Calculated properties

Crystal  Symmetry  Case  Method  Density of states within about 0.4 eV of the Fermi level [states/eV per atom]
Ni3GaTe2  -  Sn substituting for Ga in a sheet, 25% Sn  HSE  0.412
trigonal Ni$_2$AgTe$_3$ (nickel silver telluride)  P-3m1, no. 164  neutral silver vacancy, 36 atoms per supercell  r2SCAN+rVV10  0.356